rev-vdW-DF2 gives a bilayer of SnSSe (Se-Sn-S from the bottom) on SnSSe (S-Sn-Se from the bottom) sliding from AbC AcB to AbC BaC stacking (stacking order: bottom → top, anions: uppercase) (remark: not checked against measurements; sensitive to the choice of valence shells) a shear domain-wall energy per unit length in the FK model of 0.761 eV/nm, a tensile domain-wall energy per unit length in the FK model of 1.236 eV/nm and a tensile soliton width (Frenkel-Kontorova model) of 5.29 nm.